hexagonal gallium monosulfide
functional: PBEsol+D3
remark: doubtful: it includes the strain energy of another functional's geometry
E_f: -0.76 eV atom⁻¹
experimental value: formation enthalpy -46.4 kcal/mol (298 K, combustion calorimetry)